Simulation summary

Ba2AgZn3Sb4 [C222], Pb substituting for Sb (site 1 of 3), 1 in 12 / DFT-r2SCAN / lattice constant a: 7.120 Å / lattice constant b: 7.122 Å / lattice constant c: 10.56 Å / mean distance from the doped site to its 4 nearest neighbours: 2.858 Å / change in volume per atom: 0.393 %
Sc₆SnSe₅ [C2/m, monoclinic], Ta_Sc defect (site 1 of 2), 1 out of 24 / DFT-PBEsol / density of states within about 0.4 eV of the Fermi level: 0.526 states/eV per atom
OsTlCl₆ [R3̄m, rhombohedral], Cl_Os× defect, 32-atom host supercell, chemical potentials taken from the elemental phases / DFT-r2SCAN / defect formation energy: 6.67 eV
CuNiAl12 [R-3] / EAM (force field) / shear modulus (Hill average): 35.49 GPa / Young's modulus (Hill average): 94.23 GPa / elastic constant C11: 143.4 GPa / elastic constant C12: 68.86 GPa / elastic constant C13: 62.53 GPa / elastic constant C33: 144.5 GPa
Hf₆PdRhCo₂Cu₂Al₆ [P6̄, hexagonal] / DFT-r2SCAN / energy of mixing from Hf3RhCoCuAl3 and Hf3PdCoCuAl3 in the P-6 structure: 0.109 meV/atom
Nb₂Mo₂O₁₁ [R3̄m, rhombohedral] / DFT-PBEsol (remark: doubtful: it includes the strain energy of another functional's geometry) / energy of formation: -2.25 eV/atom
Cd₇HgS₂Se₆ [P3m1, trigonal], Hg_S× defect (next to 3 Cd and 1 Hg), 32-atom simulation cell / DFT-r2SCAN / mean outward shift of the defect site's first shell of neighbours: 0.230 Å / largest shift of a host atom: 0.581 Å
PdTl₂Br₆ [Fm3̄m, cubic] / DFT-PBEsol (remark: doubtful: the gap is so narrow that the bands may be inverted) / hole mass (harmonic mean over directions): 1.031 m_e
Mg₃LaAl₈ [P3, trigonal], Mg_Al× defect (site 2 of 4), 36-atom simulation cell / DFT-PBEsol / density of states within about 0.4 eV of the Fermi level: 0.435 states/eV per atom
TlCuHfS3 [Cmcm], Zr substituting for Hf, 1 in 6 / DFT-HSE06 / theoretical widest gap near the Fermi level: 1.679 eV / theoretical gap between filled and empty levels: 1.679 eV
HfPt₂S₃Se₃ [P3m1, trigonal], P_S defect (site 1 of 3), 1 out of 12 / OFR2 (remark: doubtful: the moment doesn't fit the electron count, so bands are partly filled on this k-mesh) / net spin moment of the cell: 0.568 μB / largest spin moment on one atom: 0.059 μB
ordered Zr₀.₇₅Ti₀.₂₅N [I4/mmm, tetragonal], C_N defect (next to 1 Ti and 5 Zr), 1 out of 16 / DFT-r2SCAN / density of states within about 0.4 eV of the Fermi level: 0.376 states/eV per atom